According to r²SCAN+D3(BJ), a two-dimensional crystal of SbSe$_2$ (space group R$\bar{3}$m, #166) (thickness of 2 layers) has a mean NN distance of 2.769 Å, a thickness t measured between outermost atomic centres of 9.583 Å and an average interlayer distance d of 6.266 Å.

According to r2SCAN, a (100)-oriented PtTa$_5$ surface (space group C2/m, #12) (t$_{film}$ = 14.4 Å) has a mean NN distance of 2.775 Å, a geometric slab thickness excluding atomic radii of 12.76 Å and a minimum nearest-neighbour distance of 2.692 Å.

At the r2SCAN level, a (100)-oriented MoHfN$_2$ surface (space group Pnma, #62) (t$_{film}$ = 10.9 Å) shows a mean NN distance of 2.093 Å, a geometric slab thickness excluding atomic radii of 9.890 Å and a minimum nearest-neighbour distance of 1.870 Å.

According to HSE06, a (100)-oriented CdBeSe$_2$ surface (space group Pna2$_1$, #33) (t$_{film}$ = 16.8 Å) has a mean NN distance of 2.309 Å, a geometric slab thickness excluding atomic radii of 15.28 Å and a minimum nearest-neighbour distance of 2.102 Å.

At the r2SCAN level, the (100) surface of K2PdS2 (space group Immm) (9.0 Å film) shows a mean NN distance of 2.602 Å, a geometric slab thickness excluding atomic radii of 7.686 Å and a minimum nearest-neighbour distance of 2.161 Å.

According to r2SCAN, the (110) surface of RuNi4Al5 (space group P4/mmm) (8.2 Å film) has a mean NN distance of 2.441 Å, a geometric slab thickness excluding atomic radii of 6.379 Å and a minimum nearest-neighbour distance of 2.366 Å.

According to r2SCAN, a (10$\bar{1}$0)-oriented Mo$_2$TaN$_3$ surface (space group P$\bar{3}$1m, #162) (t$_{film}$ = 12.9 Å) has a mean NN distance of 2.124 Å, a geometric slab thickness excluding atomic radii of 11.30 Å and a minimum nearest-neighbour distance of 2.031 Å.

According to PBEsol, the (010) surface of Te (space group P212121) (17.0 Å film) has a mean NN distance of 2.808 Å, a geometric slab thickness excluding atomic radii of 15.32 Å and a minimum nearest-neighbour distance of 2.751 Å.

At the r²SCAN+D3(BJ) level, a two-dimensional crystal of SnSSe (space group P6$_3$mc, #186) (thickness 1 layer) shows a mean NN distance of 2.627 Å, a thickness t measured between outermost atomic centres of 3.042 Å and a lattice constant a of 3.739 Å.

At the PBEsol level, a film with its surfaces parallel to the (110) planes of ZrO$_2$ (thickness ~7 Å, Sn replacing the outermost Zr atoms) shows a mean NN distance of 2.005 Å, a thickness t measured between outermost atomic centres of 5.909 Å and a nearest-neighbour separation between a substitutional atom and the host film of 1.948 Å.

At the r2SCAN level, the (10-11) surface of Al4HfZr2C6 (space group R-3m) (8.6 Å film) shows a mean NN distance of 2.048 Å, a geometric slab thickness excluding atomic radii of 7.461 Å and a minimum nearest-neighbour distance of 1.885 Å.

At the r2SCAN level, the (110) surface of BaPt2Sb2 (space group C2/m) (14.3 Å film) shows a mean NN distance of 2.776 Å, a geometric slab thickness excluding atomic radii of 12.36 Å and a minimum nearest-neighbour distance of 2.582 Å.